AgCu3In4Te8 [P1], electrons; r2SCAN with spin–orbit coupling (remark: The undoped crystal's own electrons and holes change the coefficient by 10 μV/K or more up to 10¹⁸ per cm³ at 600 K and up to 10¹⁸ at 900 K, and the second set's often at heavier doping and lower temperature too. Those values hang on the gap, and on giving electrons and holes the same relaxation time. r2SCAN usually makes a gap too narrow. HSE06 gives these bands a gap of 0.75 eV); Seebeck coefficient α for a doping density of 1e+18/cm³ at 300 K: -135 μV K⁻¹; Seebeck coefficient α for a doping density of 1e+19/cm³ at 300 K: -48 μV K⁻¹; Seebeck coefficient α for a doping density of 1e+20/cm³ at 300 K: -55 μV K⁻¹
calcite-type GaBO3 [R-3c], CB electrons; r2SCAN with spin–orbit coupling; Seebeck coefficient α for a doping density of 1e+18/cm³ at 300 K: -440 μV K⁻¹; Seebeck coefficient α for a doping density of 1e+19/cm³ at 300 K: -246 μV K⁻¹; Seebeck coefficient α for a doping density of 1e+20/cm³ at 300 K: -88 μV K⁻¹; Seebeck coefficient α for a doping density of 1e+21/cm³ at 300 K: -21 μV K⁻¹
BaAu2Te2 [I41/amd], holes; HSE06 with spin–orbit coupling; Seebeck coefficient α for a doping density of 1e+18/cm³ at 300 K: 488 μV K⁻¹; Seebeck coefficient α for a doping density of 1e+19/cm³ at 300 K: 293 μV K⁻¹; Seebeck coefficient α for a doping density of 1e+20/cm³ at 300 K: 126 μV K⁻¹; Seebeck coefficient α for a doping density of 1e+21/cm³ at 300 K: 33 μV K⁻¹
AgRhGeS4 [Imma], CB electrons; HSE06 with spin–orbit coupling; Seebeck coefficient α for a doping density of 1e+18/cm³ at 300 K: -409 μV K⁻¹; Seebeck coefficient α for a doping density of 1e+19/cm³ at 300 K: -221 μV K⁻¹; Seebeck coefficient α for a doping density of 1e+20/cm³ at 300 K: -81 μV K⁻¹; Seebeck coefficient α for a doping density of 1e+21/cm³ at 300 K: -53 μV K⁻¹